{"compound": "tetragonal CaPt2GeSi", "space_group": "P4/nmm, tetragonal", "method": "r²SCAN", "mean atomic volume [Å3/atom]": 18.1}
{"compound": "Rh2TeSeBr2", "space_group": "Cm", "method": "r2SCAN+rVV10", "E_above_hull [meV per atom]": 11, "crystal binding energy relative to isolated atoms [eV per atom]": 3.84, "mass density [g/cc]": 6.63, "formation energy E_f calculated with spin–orbit coupling (SOC) [eV per atom]": -0.534}
{"compound": "triclinic C16H20N2O8", "space_group": "P-1, triclinic", "method": "r2SCAN+rVV10", "electron eff. mass (27° off the (100) normal) [m_0]": 1.5, "effective electron mass at 8° to the [1−1−1] direction [m_0]": 4.4}
{"compound": "triclinic BaZnGa intermetallic", "space_group": "P-1, triclinic", "method": "r²SCAN", "heat of formation [eV per atom]": -0.39}
{"compound": "CuHg2InSe4", "space_group": "Cm", "method": "r2SCAN+rVV10", "ratio of bulk to shear moduli (K/G)": 3.28, "vl [km s⁻¹]": 3.28, "shear wave velocity [km s⁻¹]": 1.52, "average sound speed v_avg [km s⁻¹]": 1.72, "Debye temperature (ΘD) [K]": 172, "lower limit of lattice thermal conductivity [W m⁻¹ K⁻¹]": 0.40}
{"compound": "trigonal TlPbAsF6", "space_group": "P3, trigonal", "method": "r2SCAN+rVV10", "conduction-band effective mass [m_0]": 0.86}
{"compound": "orthorhombic FrZnCmTe3", "space_group": "Cmcm, orthorhombic", "method": "r2SCAN+rVV10", "mean atoms-in-molecules (AIM) basin volume for Fr [Å³]": 43.9, "mean atoms-in-molecules (AIM) basin volume for Zn [Å³]": 16.7, "average Bader volume of Cm [Å³]": 21.6, "mean atoms-in-molecules (AIM) basin volume for Te [Å³]": 47.1}
{"compound": "triclinic thallium neptunium tin chloride TlNpSn2Cl8", "space_group": "P-1, triclinic", "method": "r2SCAN+U", "Sn 5s electron count per atom (filled states)": 1.9, "normalized first moment of the occupied Sn 5s projected density of states about the VBM [eV]": -5.13, "Sn 5p electron count per atom (filled states)": 1.3, "Cl 3p electron count per atom (filled states)": 5.4, "normalized first moment of the occupied Cl 3p projected density of states about the VBM [eV]": -3.07}